{"compound": "NbMo2TaS8 (niobium molybdenum tantalum sulfide)", "space_group": "No. 187", "system": "neutral hydrogen interstitial (H_i), 36-atom cell", "method": "DFT-r2SCAN", "near-Fermi-level density of states (DOS, window half-width ≈ 0.4 eV) [states/eV per atom]": 0.271}
{"compound": "tetragonal double perovskite Sr2GaSbO6 (100)", "system": "11.0 Å film", "method": "WC", "E_vac − E_CBM [eV]": 4.91}
{"compound": "Mn3Ir", "space_group": "P63/mmc", "system": "(0001) surface, 4.0 Å film", "method": "vdW-DF-cx", "remark": "doubtful", "work function Φ [eV]": 5.22}
{"compound": "wurtzite ZnS (10-10)", "system": "9.8 Å film", "lab value": "bulk ZnS (2H, P63mc): band gap 3.91 eV (2 K, gap at Gamma)", "method": "PBE+D3", "calculated energy band gap [eV]": 2.37}
{"compound": "MgZn5O6 (magnesium zinc oxide)", "space_group": "No. 156", "system": "neutral magnesium on the zinc site (Mg_Zn) (site 5 of 5), 36-atom cell", "method": "DFT-PBE", "mean radial shift ⟨Δr⟩ of the defect's first neighbours (negative if inward) [Å]": -0.016, "largest displacement magnitude among host-lattice atoms [Å]": 0.017}
{"compound": "ZrTiSi2 (zirconium titanium silicide)", "space_group": "No. 11", "method": "DFT-r2SCAN", "near-Fermi-level density of states (DOS, window half-width ≈ 0.2 eV) [states/eV per atom]": 0.262}
{"compound": "Sr2HfZrO6 (strontium hafnium zirconium oxide)", "space_group": "No. 12", "method": "MACE-MPA-0 (machine-learned potential)", "mean atomic volume [Å³ per atom]": 14.2}
{"compound": "Ni", "space_group": "Fm-3m", "system": "Fe substituting for Ni, 1 in 27", "method": "DFT-PBE", "near-Fermi-level density of states (DOS, window half-width ≈ 0.4 eV) [states/eV per atom]": 1.415, "spin polarisation in the vicinity of the Fermi level [%]": -66.98, "total spin magnetic moment of the cell [μB]": 19.41, "highest spin magnetic moment among all atomic sites [μB]": 2.824}